compound, case, theory, distance from the Cd solute to the nearest Ti atom [Å], Hirshfeld magnetic moment on the Cd solute atom [μ_B], V_Voronoi of the Cd solute [Å^3]
Cd solute at the (10-11)[1-210] symmetrical tilt grain boundary in hcp Ti, "site of lowest segregation energy, one solute atom per 0.78 nm²", r²SCAN, 2.82, 0.00, 18.0